First-principles data

Q: What does at 2090 nm, r2SCAN carried to HSE06's gap by Miller's rule give for SnP₂Se₃S₃ (No. 146) (wavelength: 2090)?
A: The max. d_eff (phase-matched, λ = 2090 nm) is 51.09 pm/V, the phase-matched second-harmonic figure of merit d_eff²/n³ at a fundamental wavelength of 2090 nm is 119.30 pm²/V², the orientationally averaged second-order non-linear coefficient d for a 2090 nm pump is 40.93 pm/V and the d_max at 2090 nm for E(2ω) ∥ E(ω) is 57.80 pm/V.